* TiWSi2 [Pmn2_1]: DFT-HSE06 calculated E_gap 0.0 eV
* Mg3Cd3S4Se2 [P4mm]: DFT-r2SCAN calculated E_gap 1.1 eV
* Cs2SCl6 [Fm-3m]: DFT-r2SCAN calculated E_gap 2.5 eV
* In2Al2PSb2As [Pmm2]: DD-PBE0+SOC calculated E_gap 0.6 eV